With HSE06, we obtain for an arsenic antisite on the gallium site adjacent to boron substituting for gallium in zinc-blende GaAs [F$\bar{4}$3m, cubic] (charge +1, spin 1/2, about Cs symmetry, nucleus: As with 1 B at 2.13 Å, 2 Ga at 2.51 Å and 1 As at 2.65 Å, with the most spin) an eQV_zz/h at the ⁷⁵As nucleus of 102 MHz, an asymmetry parameter η of 0.24, a ∫(ρ↑ − ρ↓) dV over the atom's Voronoi cell of 0.268 electrons, an atomic s spin population ρ$_s$ (PAW sphere) of 0.016 electrons and a site-projected net spin of p character (PAW sphere) of 0.141 electrons.